First-principles data

Within PBEsol, Mo diffusion along the Σ3(111)[1-10] symmetric tilt GB in bcc W (remark: the same calculation in r2SCAN missed its lab check) is found to have an energy of Mo in the substitutional position above its ground-state configuration there of 0.00 eV, an excess energy of the Mo_W–V_W defect complex over the most favorable Mo state there of 1.31 eV and an excess energy of interstitial or interstitialcy Mo over the most favorable Mo state there of 0.94 eV.